At the PBE level, indium pyrosilicate (In2Si2O7) (C2/m) (under biaxial strain of +2.25% in the (100) plane) shows a largest In–ligand distance in the first coordination shell of 2.286 Å and an out-of-plane strain ε⊥ for the (100) orientation of -1.938 %.
According to LDA, In3Sb (Pmm2) (under biaxial strain of -2.4% in the (100) plane) has a largest In–ligand distance in the first coordination shell of 3.407 Å and an out-of-plane strain ε⊥ for the (100) orientation of 1.648 %.